Calculated properties

According to rev-vdW-DF2, the band of the O-H stretch of hydrogen-bonded OH bonded to Si (the 3rd highest in wavenumber of 3 such; one mode per cell) at the reacting site after the step O-H* + Si(nPr)(OMe)3 → O-Si(OMe)3* + C3H8 on α-cristobalite SiO2(101) with 4.9 single silanols per nm² (1.6 nm² cell) (remark: not checked against measurements; the product may have lower forms) has an infrared intensity (per cell, field normal to the surface) of 270 km/mol.